Formula	Space group	Case	Functional	Remark	Result
TlSe-type In0.5Ga0.5Te	I4/mcm, No. 140	[100] axis strained uniaxially by +2%	TM	-	E_strain 0.965 meV atom⁻¹; uniaxial normal stress (compression negative) 0.581 GPa
monoclinic Cr3MoNbC2	Cm, No. 8	[001] axis strained uniaxially by -2%	HSE06	-	E_strain 2.185 meV atom⁻¹; uniaxial normal stress (compression negative) -3.107 GPa
monoclinic CuGeSiP3	Cm, No. 8	(100) in-plane biaxial strain of -2.25%, no out-of-plane cell relaxation	PET-OMat-S (machine-learned potential)	-	E_strain 12.63 meV atom⁻¹; mean in-plane stress σ_∥ (positive = tensile) -4.959 GPa
monoclinic Sc4As2Se3	C2/m, No. 12	[010] axis strained uniaxially by +3%	r2SCAN	-	E_strain 6.512 meV atom⁻¹; uniaxial normal stress (compression negative) 3.023 GPa
orthorhombic TiHfMgO5	Cmc21, No. 36	biaxial ε_∥ = +2.4%, (001) plane	r2SCAN	doubtful	E_strain 15.32 meV atom⁻¹
HgTe	F-43m	-2% biaxial strain in the (110) plane	PBEsol	-	E_strain 5.767 meV atom⁻¹; mean in-plane stress σ_∥ (positive = tensile) -1.355 GPa
tetragonal Hf4Ba5O13	I4/mmm, No. 139	[001] axis strained uniaxially by -1%	CHGNet 0.3.0 (machine-learned potential)	-	E_strain 0.874 meV atom⁻¹; uniaxial normal stress (compression negative) -1.792 GPa
tetragonal platinum(II) sulfide	P42/mmc, No. 131	biaxial ε_∥ = +1.5%, (001) plane	WC	-	E_strain 3.842 meV atom⁻¹; mean in-plane stress σ_∥ (positive = tensile) 2.300 GPa
monoclinic BiSb3S2Se2Te2	Pm, No. 6	[100] axis strained uniaxially by -3.6%	rev-vdW-DF2	-	E_strain 6.744 meV atom⁻¹; uniaxial normal stress (compression negative) -2.018 GPa
ε-Ti2N	P42/mnm	+3% shear strain between [110] and [001]	PET-OMat-S (machine-learned potential)	-	E_strain 4.656 meV atom⁻¹; τ 3.992 GPa
triclinic C2H18CdN2O12S2	P-1, No. 2	(001) in-plane biaxial strain of +1.6%, no out-of-plane cell relaxation	r2SCAN+D3(BJ)	-	E_strain 1.139 meV atom⁻¹; mean in-plane stress σ_∥ (positive = tensile) 1.213 GPa
PdSn3	Pmmn	+0.5% biaxial strain in the (001) plane	PBEsol	-	E_strain 0.200 meV atom⁻¹; mean in-plane stress σ_∥ (positive = tensile) 0.349 GPa
L12 CuAu3	-	biaxial ε_∥ = +2%, (110) plane	PBEsol	-	E_strain 6.772 meV atom⁻¹; mean in-plane stress σ_∥ (positive = tensile) 3.976 GPa
cubic ordered Ta0.75Nb0.25FeCoGa	P-43m, No. 215	biaxial ε_∥ = -3%, (111) plane	PET-OMat-S (machine-learned potential)	-	E_strain 30.63 meV atom⁻¹; mean in-plane stress σ_∥ (positive = tensile) -12.99 GPa
hexagonal palladium silicide	-	biaxial ε_∥ = -2%, (11-20) plane	PET-OMAD-S (machine-learned potential)	-	E_strain 5.628 meV atom⁻¹; mean in-plane stress σ_∥ (positive = tensile) -3.234 GPa
rock salt tantalum carbide	-	(001) in-plane biaxial strain of +1.6%, no out-of-plane cell relaxation	MACE-MPA-0 (machine-learned potential)	-	E_strain 15.85 meV atom⁻¹; mean in-plane stress σ_∥ (positive = tensile) 13.57 GPa